Calculated properties

DFT-HSE06 gives orthorhombic Pb4CdTe3S2 in Imm2, orthorhombic (remark: doubtful: the cell and its end members may not have kept one structure) an energy of mixing from Pb4CdTe5 and Pb4CdS5 in the Immm structure of 50.50 meV/atom. SCAN gives orthorhombic Pb4CdTe2S3 in Immm, orthorhombic (remark: doubtful: it includes the strain energy of another functional's geometry) an energy of mixing from Pb4CdTe5 and Pb4CdS5 in the Immm structure of 39.99 meV/atom.